Simulation summary

Crystal  Symmetry  Case  Method  Maximum spin magnetic moment on a single atom [Bohr magnetons]
HfFe2  Fd-3m  spins tetrahedral  HSEsol  2.575